r²SCAN predicts that Sc<sub>8</sub>RhGa<sub>2</sub> in C2/m, no. 12 has a log moment slope with log volume of 0.98 and a hydrostatic bulk modulus of 73.1 GPa.
r²SCAN predicts that LaMnCoGe<sub>2</sub> in I-4m2, no. 119 has a log moment slope with log volume of 0.89 and a hydrostatic bulk modulus of 91.0 GPa.
r2SCAN+rVV10 gives CuMnIn<sub>2</sub>Te<sub>4</sub> in I-42m, no. 121 a log moment slope with log volume of 0.45 and a hydrostatic bulk modulus of 40.2 GPa.
r²SCAN predicts that FeCu<sub>3</sub>Al<sub>6</sub> in P3m1, no. 156 has a log moment slope with log volume of 5.50 and a hydrostatic bulk modulus of 115 GPa.
r²SCAN gives BaFeCoAs2 in I-4m2 a log moment slope with log volume of 0.78 and a hydrostatic bulk modulus of 60.8 GPa.
r²SCAN predicts that ScTiGa2 in P4/mmm has a log moment slope with log volume of 0.73 and a hydrostatic bulk modulus of 99.6 GPa.
r²SCAN gives VCrGe in Pnma, no. 62 a log moment slope with log volume of 1.77 and a hydrostatic bulk modulus of 104 GPa.
r²SCAN gives Ti6RhBi2 in P-62m a log moment slope with log volume of 5.28 and a hydrostatic bulk modulus of 105 GPa.
r2SCAN+U predicts that MgNb<sub>4</sub>VO<sub>12</sub> in P1, no. 1 has a log moment slope with log volume of 0.19 and a hydrostatic bulk modulus of 115 GPa.
r²SCAN gives BaFeGaAl<sub>2</sub> in P4/mmm, no. 123 a log moment slope with log volume of 2.84 and a hydrostatic bulk modulus of 58.1 GPa.
r²SCAN gives CoRhPt<sub>6</sub> in P4/mmm, no. 123 a log moment slope with log volume of 1.53 and a hydrostatic bulk modulus of 247 GPa.
r²SCAN predicts that Hf<sub>6</sub>FeBi<sub>2</sub> in P-62m, no. 189 has a log moment slope with log volume of 2.76 and a hydrostatic bulk modulus of 113 GPa.
r2SCAN+rVV10 gives MnGeSe3 in R-3 a log moment slope with log volume of 0.21 and a hydrostatic bulk modulus of 30.4 GPa.
r²SCAN predicts that antiperovskite Ca<sub>3</sub>GeN has a log moment slope with log volume of 2.11 and a hydrostatic bulk modulus of 60.5 GPa.
r2SCAN+U predicts that BiMnO(PO<sub>4</sub>) in P-1, no. 2 has a log moment slope with log volume of 0.03 and a hydrostatic bulk modulus of 63.7 GPa.
r²SCAN gives Ni<sub>3</sub>Pt<sub>2</sub>Au in P4/mmm, no. 123 a log moment slope with log volume of 1.49 and a hydrostatic bulk modulus of 205 GPa.
r2SCAN+U gives FeTaO<sub>4</sub> in Pnc2, no. 30 a log moment slope with log volume of 0.07 and a hydrostatic bulk modulus of 207 GPa.
r²SCAN gives CeIrSi<sub>3</sub> in I4mm, no. 107 a log moment slope with log volume of 1.31 and a hydrostatic bulk modulus of 129 GPa.
r²SCAN predicts that L12 Fe<sub>3</sub>Ge has a log moment slope with log volume of 0.60 and a hydrostatic bulk modulus of 164 GPa.
r²SCAN gives Sr8Mn2PtN8 in C2/m a log moment slope with log volume of 0.80 and a hydrostatic bulk modulus of 67.7 GPa.
r2SCAN+rVV10 gives Sr<sub>2</sub>Ca<sub>3</sub>As<sub>3</sub> in P6<sub>3</sub>/mcm, no. 193 a log moment slope with log volume of -0.25 and a hydrostatic bulk modulus of 37.0 GPa.
r²SCAN gives CuV<sub>4</sub>S<sub>8</sub> in F-43m, no. 216 a log moment slope with log volume of 0.80 and a hydrostatic bulk modulus of 78.3 GPa.
r2SCAN+rVV10 predicts that VW<sub>2</sub>Se<sub>4</sub>S<sub>2</sub> in P3m1, no. 156 has a log moment slope with log volume of 0.37 and a hydrostatic bulk modulus of 34.8 GPa.
r²SCAN predicts that ordered CoGa<sub>0.8</sub>Al<sub>0.2</sub> in P4/mmm, no. 123 has a log moment slope with log volume of 2.89 and a hydrostatic bulk modulus of 183 GPa.
r²SCAN predicts that WMnPt6 in P4/mmm has a log moment slope with log volume of 0.31 and a hydrostatic bulk modulus of 253 GPa.
r2SCAN+rVV10 gives MnSnS<sub>3</sub> in Pnma, no. 62 a log moment slope with log volume of 0.28 and a hydrostatic bulk modulus of 33.9 GPa.
r²SCAN gives Sm<sub>3</sub>Co<sub>6</sub>Sn<sub>5</sub> in Immm, no. 71 (remark: 4f moments left out) a log moment slope with log volume of 1.13 and a hydrostatic bulk modulus of 95.8 GPa.
r²SCAN predicts that Ag3BiF8 in P2 has a log moment slope with log volume of 0.03 and a hydrostatic bulk modulus of 19.9 GPa.
r²SCAN gives Cu3RuO6 in R-3 a log moment slope with log volume of 1.52 and a hydrostatic bulk modulus of 173 GPa.
r2SCAN+U predicts that NbV<sub>3</sub>(PO<sub>4</sub>)<sub>6</sub> in P1, no. 1 has a log moment slope with log volume of 0.41 and a hydrostatic bulk modulus of 57.8 GPa.
r2SCAN+U predicts that Fe<sub>3</sub>Sb(PO<sub>4</sub>)<sub>4</sub> in Pm, no. 6 has a log moment slope with log volume of 0.45 and a hydrostatic bulk modulus of 46.1 GPa.
r²SCAN gives CoRh<sub>5</sub> in P-3m1, no. 164 a log moment slope with log volume of 1.54 and a hydrostatic bulk modulus of 260 GPa.